Task: estimate the r²SCAN+rVV10 result for an SnS-type monolayer of PbGeS2 (Ge and S above, Pb and S below) (uniform polarization reversal at fixed lattice, at the transition state) (remark: not checked against measurements).
Answer: min. Pb-S bond length (Pb CN 5) 2.62 Å, longest Pb–S bond distance at the 5-coordinate Pb site 3.01 Å, min. Ge-S bond length (Ge CN 5) 2.36 Å and longest Ge–S bond distance at the 5-coordinate Ge site 3.26 Å